Calculated properties

| crystal | symmetry | system | functional | E_vac − E_VBM [eV] |
|---|---|---|---|---|
| Hg2SSe(010) slab | Cm, #8 | 10.6 Å slab | GGA-PBEsol | 5.46 |